DFT results

Formula	Symmetry	lab value	Method	Remark	Formation energy [eV/atom]
InAlAsSb	R3m	-	WC	-	-0.20
ordered PbS0.5Se0.5	R-3m	-	PBE	-	-0.55
Y2Sc2InN5	C2/m	-	r2SCAN	-	-1.61
TiMoN2	P-3m1	-	PBEsol	-	-1.20
Ba2SrHf3O9	P4/mmm	-	PBE	doubtful	-3.31
AuAg3	P6_3/mmc	-	PBE+D4	doubtful: it includes the strain energy of another functional's geometry	-0.05
Al2Ge2O5	P-3m1	-	LDA	-	-2.00
ordered Rb0.5Li0.5Se	P6_3/mmc	-	PBE+D4	doubtful: it includes the strain energy of another functional's geometry	-0.65
Sn3GeSi2N8	Pm	-	SevenNet-0 (machine-learned potential)	-	-0.20
Ga4AlAs3Sb2	Cm	-	SevenNet-l3i5 (machine-learned potential)	-	-0.27
TaWS8	P422	-	PET-OMat-S (machine-learned potential)	-	-0.35
ZrSi	P63/mmc	ZrSi (FeB type, Pnma): formation enthalpy -37 kcal/mol (298 K)	PBE+D2	-	-0.12
CO2	P6_222	-	PBE	doubtful: it includes the strain energy of another functional's geometry	-0.67
Sr2MoMnO6	P4/mmm	-	LDA	-	-2.78
AlIn3SbN3	R3m	-	MACE-MPA-0 (machine-learned potential)	-	0.02
ordered Al1.5Ga0.5O3	R3	-	r2SCAN	doubtful: it includes the strain energy of another functional's geometry	-3.05